Simulation summary

compound & space group & case & theory & remark & result \\
\hline
trigonal Mo3S3Se2Te & P3m1, #156 & uniaxially strained by -0.8% along [1-100] & GFN1-xTB (tight binding) & doubtful: it relaxed to a cell whose proportions differ from the given one's by over 8% & E_strained − E_unstrained 0.522 meV/atom; axial stress under uniaxial loading (tensile positive) -1.138 GPa \\
tetragonal SnGe7C2 & I-4m2, #119 & ε_biax = +1% in the (100) plane & PBEsol & - & E_strained − E_unstrained 2.089 meV/atom; mean in-plane stress (negative in compression) 1.665 GPa \\
rhombohedral LaInTe2 & R3m, #160 & +2% [11-20] uniaxial strain, lateral dimensions fixed & vdW-DF & - & E_strained − E_unstrained 2.003 meV/atom; axial stress under uniaxial loading (tensile positive) 0.765 GPa \\
orthorhombic InAlN2 & Pmn21, #31 & uniaxially strained by +0.8% along [010] & r²SCAN & - & E_strained − E_unstrained 0.608 meV/atom; axial stress under uniaxial loading (tensile positive) 2.023 GPa \\
Mg2In2O5 & R3m & +3% uniaxial strain along [0001], other dimensions held & PBEsol+D3(BJ) & - & E_strained − E_unstrained 7.003 meV/atom; axial stress under uniaxial loading (tensile positive) 5.608 GPa \\
NaScBi2O6 & R3 & +3% biaxial strain in the (0001) plane, other dimensions held & MACE-MPA-0 (machine-learned potential) & - & E_strained − E_unstrained 19.43 meV/atom; mean in-plane stress (negative in compression) 6.604 GPa \\
orthorhombic B3P2Sb & Imm2, #44 & uniaxially strained by +3.6% along [100] & PET-OMat-S (machine-learned potential) & - & E_strained − E_unstrained 13.89 meV/atom; axial stress under uniaxial loading (tensile positive) 8.820 GPa \\
MgCu2SiS4 & Pmn21 & -3.6% biaxial strain in the (010) plane, other dimensions held & LDA & - & E_strained − E_unstrained 31.83 meV/atom; mean in-plane stress (negative in compression) -8.419 GPa \\
monoclinic AgAuCl4 & C2/c, #15 & ε_biax = -1% in the (001) plane & rVV10 & - & E_strained − E_unstrained 0.333 meV/atom; mean in-plane stress (negative in compression) -0.223 GPa \\
BeCdSeTe & Pmm2 & +1.5% biaxial strain in the (100) plane & PET-MAD-S 1.6 (machine-learned potential) & - & E_strained − E_unstrained 3.825 meV/atom; mean in-plane stress (negative in compression) 1.605 GPa \\
triclinic CsSnGaF6 & P1, #1 & uniaxially strained by -2.4% along [001] & r²SCAN & doubtful & E_strained − E_unstrained 0.467 meV/atom; axial stress under uniaxial loading (tensile positive) -0.346 GPa \\
orthorhombic GaAl3PAs3 & Amm2, #38 & +3% biaxial strain in (001), no Poisson relaxation & GFN1-xTB (tight binding) & - & E_strained − E_unstrained 16.48 meV/atom; mean in-plane stress (negative in compression) 3.602 GPa \\
CsK2InCl6 & R3 & +1% biaxial strain in the (0001) plane & PBEsol & - & E_strained − E_unstrained 0.504 meV/atom; mean in-plane stress (negative in compression) 0.239 GPa \\
arsenopyrite-type IrN2 & - & uniaxially strained by -2.4% along [010] & SevenNet-l3i5 (machine-learned potential) & - & E_strained − E_unstrained 8.895 meV/atom; axial stress under uniaxial loading (tensile positive) -12.72 GPa \\
rhombohedral CdCN2 & R-3m, #166 & uniaxially strained by -1.5% along [11-20] & r²SCAN & - & E_strained − E_unstrained 0.792 meV/atom; axial stress under uniaxial loading (tensile positive) -1.286 GPa \\
trigonal Ca3Cd2Cu2As4 & P-3m1, #164 & ε_biax = -0.75% in the (11-20) plane & PET-MAD-S 1.6+D3(BJ) (machine-learned potential) & - & E_strained − E_unstrained 0.902 meV/atom; mean in-plane stress (negative in compression) -0.927 GPa \\
monoclinic Ag2SnPbBr6 & Cm, #8 & ε_biax = +2% in the (001) plane & r²SCAN & - & E_strained − E_unstrained 1.508 meV/atom; mean in-plane stress (negative in compression) 0.307 GPa \\
zinc-blende BeS & F-43m, #216 & ε_biax = -0.5% in the (111) plane & PET-OMat-S (machine-learned potential) & - & E_strained − E_unstrained 0.505 meV/atom; mean in-plane stress (negative in compression) -1.132 GPa \\
monoclinic In2BiSbSe4 & P2/m, #10 & ε_biax = -0.8% in the (001) plane & PET-OMAD-S (machine-learned potential) & - & E_strained − E_unstrained 0.374 meV/atom; mean in-plane stress (negative in compression) -0.314 GPa \\
rhombohedral SrLa2SnO6 & R-3, #148 & -4.5% [11-20] uniaxial strain, lateral dimensions fixed & PET-OMat-S (machine-learned potential) & - & E_strained − E_unstrained 20.12 meV/atom; axial stress under uniaxial loading (tensile positive) -9.070 GPa \\
CdHgS2 & C2 & +2.4% biaxial strain in the (010) plane, other dimensions held & PBEsol & - & E_strained − E_unstrained 7.646 meV/atom; mean in-plane stress (negative in compression) 2.190 GPa \\
NbAs & I41md & +1% biaxial strain in the (110) plane & r²SCAN & - & E_strained − E_unstrained 4.222 meV/atom; mean in-plane stress (negative in compression) 3.753 GPa \\
Hg2Cd3S4Se & R3m & +3% biaxial strain in the (0001) plane, other dimensions held & LDA & - & E_strained − E_unstrained 18.70 meV/atom; mean in-plane stress (negative in compression) 3.727 GPa \\
orthorhombic Li2O & Pnma, #62 & +1.6% [100] uniaxial strain, lateral dimensions fixed & PBEsol & - & E_strained − E_unstrained 0.757 meV/atom; axial stress under uniaxial loading (tensile positive) 2.928 GPa \\